- monoclinic Ge1 Pd2 Si1 (space group P21/m, monoclinic): r2SCAN density ρ 8.41 g/cm³, decomposition energy (negative if stable) 45 meV/atom, cohesive energy of the solid 4.65 eV/atom, N(EF) 0.25 per eV per atom
- La2Pt2SiAs (space group Imm2), neutral La vacancy, La-rich: r2SCAN defect formation enthalpy ΔHf 4.39 eV
- rhombohedral Au1 O2 Y1 (space group R-3m, rhombohedral): r2SCAN K0 125 GPa
- rhombohedral Al6 Ni1 O12 Ti1 (space group R3c, rhombohedral): r2SCAN ΔEf -3.06 eV/atom
- tetragonal Au2 Mo1 Ti2(001) (space group I4/mmm, tetragonal): r2SCAN E_surf 1.35 J m-2
- TmCuO2 (space group R-3m): r2SCAN ΔEf -2.68 eV/atom
- rock-salt ScSb (space group Fm-3m): r²SCAN+rVV10 net magnetization 0.00 Bohr magnetons per atom
- monoclinic Br4 Nb3 Se8 (space group P2/m, monoclinic): r²SCAN+rVV10 cell volume per atom 26.5 A^3/atom
- orthorhombic O4 Sn1 Ti1 (space group Cmmm, orthorhombic): r2SCAN cell volume per atom 11.2 A^3/atom
- cubic Al3 Cu3 Ni2 (space group Pn-3m, cubic): r2SCAN cell volume per atom 12.0 A^3/atom
- orthorhombic Al2 S4 Sr1 (space group Fddd, orthorhombic): r²SCAN+U ΔSCF, scaled to measurement estimated energy of the first Ce³⁺ 4f–5d absorption band 3.10 eV
- cubic Co3 Fe5 (space group Im-3m, cubic): r2SCAN mean E_vac for a set of vacancies 1.93 eV